First-principles data

Within r2SCAN+D3(BJ), monoclinic H1 S2 Sb1 (C2/m, no. 12) (+0.8% biaxial strain parallel to (010)) is found to have a mean atomic volume of 21.3 Å3/atom.